First-principles data

tetragonal RhNiAs(100) surface in P4/nmm, No. 129, 7.1 Å film
functional: r2SCAN
work function: 4.82 eV

Ta4CN in P-3m1, neutral N-on-C antisite, 24-atom cell, from the pure elements
functional: r2SCAN
remark: doubtful: it includes the strain energy of another functional's geometry
formation energy: -0.67 eV

TaW2Mo2N5 in P-6m2
functional: PBE
lattice constant a: 2.891 Å
lattice constant c: 14.38 Å

MgAl7 in R-3m, (11-20) surface, 7.2 Å film
functional: PET-MAD-S 1.6 (machine-learned potential)
surface energy: 0.98 J/m²

cubic cobalt metal in Fm-3m, No. 225, Nb_{Co} center, 1 in 27
functional: MACE-MPA-0 (machine-learned potential)
substitution energy: 0.39 eV

orthorhombic silver(I) sulfate(010) surface in Fddd, No. 70, 14.2 Å film
functional: r2SCAN
electron affinity: 4.66 eV

WRu2IrO8 in Cmmm
functional: PBEsol
density of states within about 0.4 eV of the Fermi level: 0.622 states/eV per atom

hexagonal ZrMoS4 in P-6m2, No. 187
functional: LDA
density of states within about 0.4 eV of the Fermi level: 0.198 states/eV per atom

trigonal elemental selenium, I_{Se} center, 1 in 27
functional: LDA
remark: doubtful: it relaxed to a cell whose proportions differ from the given one's by over 8%
substitution energy: 0.40 eV

rhombohedral Al5PAs4 in R3m, No. 160
functional: r2SCAN
mean electron effective mass: 0.33 electron masses

orthorhombic SnGeS2 in Pmc21, No. 26, sheet, 3 layers
functional: rev-vdW-DF2
mean distance to the nearest neighbour: 2.507 Å
height between the outermost atoms: 13.69 Å
mean spacing of the layers: 5.453 Å

Ga2AlNP2, (010) film, about 7 Å thick (on the ordered crystal's own axes)
functional: HSE06@PBE
calculated band gap: 2.55 eV

2H-molybdenum(IV) telluride, sheet, 2 layers
functional: rev-vdW-DF2
mean distance to the nearest neighbour: 2.729 Å
height between the outermost atoms: 10.65 Å
mean spacing of the layers: 7.026 Å

rhombohedral Cd5S3Se2 in R3m, No. 160, V_{Cd}[0] center (site 5 of 5), 30-atom cell, from the pure elements
functional: MACE-MPA-0 (machine-learned potential)
formation energy: 2.89 eV

Cd2SSe in P3m1, (11-20) surface, 4.3 Å film
functional: HSEsol
calculated smallest direct gap: 3.142 eV

trigonal GaAl2P3(11-20) surface in P3m1, No. 156, 7.7 Å film
functional: optB88-vdW
ionization potential: 5.81 eV

monoclinic Ni2GeSi in P21/m, No. 11
functional: SevenNet-l3i5 (machine-learned potential)
shear modulus (Hill average): 45.65 GPa
Young's modulus (Hill average): 125.2 GPa
Poisson's ratio (Hill average): 0.372

orthorhombic Al3GaSb3Bi in Pmm2, No. 25
functional: PBEsol
mean distance from Al to its 4 nearest neighbours: 2.692 Å

rhombohedral Hf3Si3N8 in R3, No. 146, Ge_{N} center (next to 2 Si), 1 in 16
functional: LDA
remark: doubtful: it includes the strain energy of another functional's geometry
substitution energy: 4.97 eV

monoclinic WMoS4 in Cm, No. 8, sheet, 2 layers
functional: HSE06@PBE
remark: doubtful
electron affinity: 3.61 eV

Ga2AlAs3 in P3m1
functional: LDA
remark: doubtful: it includes the strain energy of another functional's geometry
formation energy: -0.36 eV per atom

CaMgSi in Pnma, (010) surface, 8.8 Å film
functional: PBE
electron affinity: 2.51 eV

orthorhombic CsCu2Br3 in Cmcm, No. 63, Cu_{Br}[0] center (4-fold site), 24-atom cell
functional: PBE
mean outward shift of the defect site's first shell of neighbours: -0.424 Å
largest shift of a host atom: 0.520 Å

hexagonal tungsten mononitride(10-10) surface in P63mc, No. 186, 5.1 Å film
functional: PBEsol
remark: doubtful: it includes the strain energy of another functional's geometry
surface energy: 1.44 J/m²

V2AlO4 in I41/amd
functional: PBE
remark: doubtful
density of states within about 0.4 eV of the Fermi level: 0.363 states/eV per atom

Pt2GeSi in Pmn21
functional: PET-MAD-S 1.6 (machine-learned potential)
volume: 15.8 Å³ per atom

tetragonal TaNbAl6 in P4/mmm, No. 123
functional: PBEsol
density of states within about 0.4 eV of the Fermi level: 0.171 states/eV per atom

Sb4Se5S, sheet
functional: PBEsol
remark: doubtful: the cell and its end members may not have kept one structure
energy of mixing from Sb2S3 and Sb2Se3 as such sheets: -3.402 meV/atom

hexagonal KCaCO3F(11-20) surface in P-6m2, No. 187, 12.9 Å film
functional: WC
calculated band gap: 4.32 eV

CaCN2 in R-3m, (11-20) surface, 7.4 Å film
functional: MACE-MPA-0 (machine-learned potential)
surface energy: 0.72 J/m²

LiZrNbCu in Pmm2
functional: MACE-MPA-0 (machine-learned potential)
formation energy: 0.17 eV per atom

Ge2InSbTe5 in P3m1
functional: LDA
density of states within about 0.4 eV of the Fermi level: 0.317 states/eV per atom